First-principles data

Task: estimate the HSEsol result for a neutral Hf antisite on the Zr site in Hf$_2$Zr$_2$VS$_{10}$ in C2/m (calculated in a cell of 30 atoms).
Answer: cell spin magnetic moment 2 μB and maximum local spin moment 1.105 μB

Task: estimate the r2SCAN result for a (11$\bar{2}$0)-oriented ScCuIn surface in P6$_3$/mmc (6.7 Å thick).
Answer: calculated electronic band gap 0.00 eV

Q: What does HSE06 give for a (010)-oriented Y$_2$FeIrGa$_4$ surface in Amm2 (8.4 Å thick) (remark: not the ground state)?
A: The calculated electronic band gap is 0.00 eV.

Q: What does TPSSh give for K$_3$Na$_3$Cd$_3$Sn$_2$PbS$_{12}$ in C2?
A: The strong-absorption onset (α = 10 μm⁻¹) is 2.817 eV, the optical reflectivity at a wavelength of 589 nm is 16.22 %, the optical constant n at 589 nm is 2.349, the optical constant k at λ = 589 nm is 0.000, the optical constant n at 193 nm is 2.135 and the optical constant k at λ = 193 nm is 1.416.

Task: estimate the LDA result for Pd2AuSi4 in R-3m.
Answer: DOS near E$_F$ (about ±0.4 eV) 0.310 states/eV per atom

Q: What does r²SCAN+SOC give for Zr$_2$TaSi$_2$ in P4/mbm (remark: doubtful: the average over energy may be far from the value at the Fermi level itself, and can even change the other way)?
A: The DOS near E$_F$ (about ±0.4 eV) is 0.447 states/eV per atom.

Task: estimate the r²SCAN+rVV10 result for a sheet of Ge4SSe2Te in Pm (3 layers) (remark: doubtful).
Answer: ionization potential 4.65 eV

Task: estimate the PET-OMat-S (machine-learned potential) result for Ta5NbTe8 in Pm.
Answer: Voigt–Reuss–Hill shear modulus 32.58 GPa, aggregate Young's modulus Y (VRH) 82.91 GPa, ω$_{max}$(Γ) of the simulation cell 229.7 cm⁻¹, E$_{mix}$ (ref. Nb$_3$Te$_4$ and Ta$_3$Te$_4$, both P63/m) 0.183 meV atom⁻¹, Hill-averaged Poisson ratio 0.272 and longitudinal sound velocity v$_l$ (polycrystalline) 3.390 km s⁻¹

Task: estimate the r2SCAN result for CaNbIr2Al in F222.
Answer: DOS near E$_F$ (about ±0.4 eV) 0.686 states/eV per atom

Q: What does HSE12 give for a (100) slab of Co$_2$PtNi$_3$Al$_6$ (~12 Å slab cut parallel to the {102} planes of the tetragonal parent structure) (remark: doubtful)?
A: The E$_{vac}$ − E$_F$ is 4.71 eV.

Task: estimate the N12 result for a (010)-oriented Mg$_5$VRh$_6$ surface in Cmmm (12.9 Å thick).
Answer: surface energy γ 1.58 J/m^2

Task: estimate the BEEF-vdW result for a neutral vacancy on the Ru sublattice (next to 2 Cu, 6 Ru and 6 Ta) in Ta$_3$Ru$_4$Cu in Pmmm (calculated in a cell of 32 atoms).
Answer: DOS near E$_F$ (about ±0.4 eV) 0.487 states/eV per atom

Measurements on undoped Sc2Se3 (Fddd) find a band gap of 2.13 eV.
Task: estimate the OFR2 result for neutral O in an interstitial position in scandium(III) selenide (Sc$_2$Se$_3$) in P$\bar{3}$1c (calculated in a cell of 40 atoms).
Answer: calculated maximum gap around the Fermi energy 1.140 eV and calculated highest occupied to lowest unoccupied eigenvalue gap 1.140 eV

Q: What does PBEsol give for CaAuIn in Pnma?
A: The DOS near E$_F$ (about ±0.4 eV) is 0.456 states/eV per atom.

Task: estimate the PBEsol result for Bi$_4$SeTe$_5$ in C2/m.
Answer: calculated electronic band gap 0.00 eV

Task: estimate the DD-PBE0 result for a neutral H vacancy (4-fold site) in BaCa2Ti2H14 in I4/mmm (38-atom cell).
Answer: calculated maximum gap around the Fermi energy 1.901 eV, calculated highest occupied to lowest unoccupied eigenvalue gap 1.151 eV, cell spin magnetic moment 1 μB and maximum local spin moment 0.238 μB